W(110) (clean), band of the C-H stretch of CH bonded to two C and W (mixed with the C-H stretch of CH bonded to two C and two W; 2 modes per cell) at the reacting site after the step RuCp2 → Ru(C5H5)* + C5H5*, cell area 1.1 nm² / rev-vdW-DF2 (remark: such values missed their lab check in r2SCAN+rVV10; the product may have lower forms) / ω_harm (intensity-weighted mean): 3066 cm⁻¹
Rh(111) (clean), loss peak (mostly the symmetric C-H stretch of CH3 bonded to Al) in the infrared difference spectrum (after less before, reacting groups only, field normal to the surface, 20 cm-1 line width) of the step Cl* + AlMe2* → AlMe2Cl (earlier: AlMe2Cl monomer dissociates at its bond to Cl), cell area 1.0 nm² / r2SCAN+rVV10 (remark: such values missed their lab check in r2SCAN+rVV10; the product may have lower forms) / harmonic vibrational wavenumber ν̃: 3009 cm⁻¹